{"formula": "C₆H₄INO₂", "sg": "No. 2", "case": "at 1.5 GPa", "xc": "DFT-LDA", "orientationally averaged effective hole mass (harmonic average) [m₀]": 1.481}